AbA CaC-stacked van der Waals heterostructure of monolayer MoSSe (S-Mo-Se, S side down) on monolayer WSe₂, sites labeled bottom to top, uppercase for anions and lowercase for cations, strained to the same lattice parameter | rev-vdW-DF2 (remark: not checked against measurements; sensitive to the choice of valence shells) | energy difference ΔE with respect to the AbA BcB stacking order 8.89 meV per unit cell | perpendicular distance between facing atomic planes of neighbouring layers 3.098 Å
sapphire (aluminum oxide), As interstitial (Asᵢ) | DFT-HSE06 (remark: a lower state may be missing; the host's gap may be too narrow; this method missed its lab check) | (3+/+) CTL above the VBM 4.26 eV | (3+/+) CTL below the CBM 3.85 eV | (+/−) CTL above the VBM 5.74 eV | (+/−) CTL below the CBM 2.37 eV
SiH2I2 adsorbed on Si-terminated ZrSi2(021) (axes c < a < b) | r²SCAN+rVV10//rev-vdW-DF2 (remark: the same calculation in rev-vdW-DF2 missed its lab check on binding energies; some starts fell apart, so it may be short-lived) | harmonic-oscillator adsorption free energy at 10 Pa, 200 °C 0.63 eV | harmonic-oscillator adsorption free energy at 10 Pa, 300 °C 0.89 eV | harmonic-oscillator adsorption free energy at 10 Pa, 400 °C 1.14 eV
Zr at the Σ11 (332)[11̄0] symmetric tilt grain boundary in bcc Mo, X_Mo substitutional at the GB, distance to GB plane 0.7 Å, one X atom per 0.93 nm² | DFT-r2SCAN (remark: this method missed its lab check) | segregation energy relative to a substitutional site in bulk Mo (negative = favorable segregation) 0.71 eV